{"formula": "monolayer AlSe (GaSe type) on monolayer HfSe2, antiparallel-stacked, AbC AccA", "case": "stacking sequence read from the bottom up, capital letters denote anions, lattice-matched by strain", "xc": "rev-vdW-DF2", "remark": "not checked against measurements", "dipole potential step (upper vacuum relative to lower vacuum) [mV]": 86.1, "interlayer shear frequency ωS in the rigid-layer model [cm⁻¹]": 15.0, "layer-breathing mode (LBM) frequency for rigid layers [cm⁻¹]": 30.0}
{"formula": "bilayer of PtSSe (S-Pt-Se from the bottom) in AbC CaB stacking", "case": "site letters run upward through the stack, cations lowercase and anions uppercase", "xc": "HSE06-D3(BJ) on r2SCAN+rVV10 geometries", "remark": "not checked against measurements", "dipole potential step (upper vacuum relative to lower vacuum) [mV]": 1497.4}
{"formula": "AbC/BcA-stacked SnSSe over SnSe2 (S, Sn and Se planes from the bottom up)", "case": "stacking sequence read from the bottom up, capital letters denote anions, lattice-matched by strain", "xc": "optB86b-vdW", "remark": "not checked against measurements", "dipole potential step (upper vacuum relative to lower vacuum) [mV]": 275.0, "interlayer shear frequency ωS in the rigid-layer model [cm⁻¹]": 13.1, "layer-breathing mode (LBM) frequency for rigid layers [cm⁻¹]": 27.0}
{"formula": "bilayer of GaSe-type GaInS2 (S-In-Ga-S from the bottom) on HfSe2 in AbC AccA stacking", "case": "stacking sequence read from the bottom up, capital letters denote anions, lattice-matched by strain", "xc": "HSE06-D3(BJ) on r2SCAN+rVV10 geometries", "remark": "not checked against measurements", "dipole potential step (upper vacuum relative to lower vacuum) [mV]": 382.4}
{"formula": "a bilayer of α-In2Se3-type Ga2Te3 (fourfold side down) on α-In2Se3-type Ga2Te3 (fourfold side up) in AcBbA BcCaB stacking", "case": "sites lettered from the bottom, anions in capitals", "xc": "rev-vdW-DF2", "remark": "not checked against measurements; rough, as the gap is nearly or fully closed; a layer's own planes slip at some shifts, so it may keep its form only by symmetry", "dipole potential step (upper vacuum relative to lower vacuum) [mV]": -13.1, "interlayer shear frequency ωS in the rigid-layer model [cm⁻¹]": 11.2, "layer-breathing mode (LBM) frequency for rigid layers [cm⁻¹]": 18.7, "mean on-site electrostatic potential of the top layer with respect to that of the bottom layer [mV]": -17.3}
{"formula": "vertically stacked bilayer of PtSSe over SnS2 (PtSSe ordered S-Pt-Se from below) in AbC AbC stacking", "case": "stacking sequence read from the bottom up, capital letters denote anions, lattice-matched by strain", "xc": "HSE06-D3(BJ) on r2SCAN+rVV10 geometries", "remark": "not checked against measurements", "dipole potential step (upper vacuum relative to lower vacuum) [mV]": 628.6}
{"formula": "SnSSe/ZrS2 heterobilayer (top/bottom) in AbC/AcB stacking, upper layer Se-Sn-S bottom to top", "case": "stacking sequence read from the bottom up, capital letters denote anions, lattice-matched by strain", "xc": "HSE06-D3(BJ) on r2SCAN+rVV10 geometries", "remark": "not checked against measurements", "dipole potential step (upper vacuum relative to lower vacuum) [mV]": -282.9}
{"formula": "bilayer of HfSSe (S-Hf-Se from the bottom) midway between AbC AbC and AbC BcA stacking", "case": "site letters run upward through the stack, cations lowercase and anions uppercase", "xc": "optB86b-vdW", "remark": "not checked against measurements", "dipole potential step (upper vacuum relative to lower vacuum) [mV]": -31.6}